compound & space group & system & functional & remark & result \\
\hline
In2SnO5 & Cmcm & holes & r²SCAN with spin–orbit coupling & - & thermopower at 900 K for a doping level of 1e+18 cm⁻³ 836 μV K⁻¹; thermopower at 900 K for a doping level of 1e+19 cm⁻³ 637 μV K⁻¹; thermopower at 900 K for a doping level of 1e+20 cm⁻³ 439 μV K⁻¹; thermopower at 900 K for a doping level of 1e+21 cm⁻³ 242 μV K⁻¹ \\
CuAl5Se8 & C2 & - & DFT (r2SCAN) & - & powder d_eff 8.22 pm/V; max. d_SHG (all polarizations parallel) 12.9 pm/V; Miller coefficient 0.070 pm/V \\
CaMgZnF6 & P-31c & - & DFT (r2SCAN) & - & low-frequency dielectric constant 6.4 \\
ordered inverse spinel zinc orthostannate & P4122 & at 600 K & DFT (r2SCAN) & - & phonon thermal conductivity (κ_ph) 4.7 W m-1 K-1; lattice thermal conductivity κ_pure of isotopically pure material 4.7 W m-1 K-1; lattice thermal conductivity at a crystallite size of 100 nm 2.9 W m-1 K-1; thermal diffusivity of the lattice 1.4 mm²/s; volumetric heat capacity at constant volume 3.35 MJ/(m³ K); heat-capacity-weighted anharmonic phonon linewidth as a percentage of frequency 4.9 \\
TaPtGa & F-43m & - & DFT (r2SCAN) & - & position of the strongest Raman peak 173 1/cm; percentage share of the strongest Raman line in the spectrum's area 99; Raman efficiency (strongest line) 13000 ×10⁻⁹ per cm per sr; total Raman scattering efficiency S 14000 ×10⁻⁹ per cm per sr; average electronic dielectric constant 18.42 \\
La4RuRh2 & C2/m & - & DFT (r2SCAN) & - & electron–phonon coupling constant λ 0.40; relative contribution of the three lowest phonon branches to λ 29 %; superconducting transition temperature 0.17 K; T_c (anisotropic) 0.16 K; McMillan T_c 0.19 K; Allen–Dynes T_c 0.20 K \\
Cs2BeCrS4 & Fddd & - & r²SCAN+rVV10 & - & vib. free energy (50 K) 39 meV per atom; vib. free energy (100 K) 33 meV per atom; vib. free energy (200 K) 12 meV per atom; vib. free energy (298 K) -19 meV per atom; vib. free energy (600 K) -155 meV per atom; vib. free energy (1000 K) -393 meV per atom \\
Ba3(BO3)2 & R-3c & holes & HSE06 with spin–orbit coupling & The holes are so heavy that they may hop rather than move in bands, which the calculation assumes & peak relaxation-time-normalized power factor at 300 K 14 ×10¹⁰ W/(m K² s); peak relaxation-time-normalized power factor at 600 K 17 ×10¹⁰ W/(m K² s); peak relaxation-time-normalized power factor at 900 K 17 ×10¹⁰ W/(m K² s) \\